We ran HSE06@PBE on Sn₃GeO₈ (#12) and found that its computed Eg^dir is 2.313 eV.

We ran PBE+D4 on 2H-AlP (ε_[11̄00] = +1%, uniaxial) and found that its computed Eg^dir is 2.249 eV. Measurements on unstrained AlP (zincblende, F-43m) find a smallest direct gap of 3.63 eV (at zone centre, extrapolated to 0 K).

When Al₄PAs₂Sb (#6) ((010)-plane biaxial strain: -2.25%) is calculated with DFT (PBEsol), the computed Eg^dir is 0.741 eV.

When 6H-SiC (#186) (input structure: variant 2 in space group P63mc) is calculated with PBE+D3(BJ), the computed Eg^dir is 3.124 eV. Measurements on SiC (cubic, F-43m) find a smallest direct gap of 6.0 eV (300 K).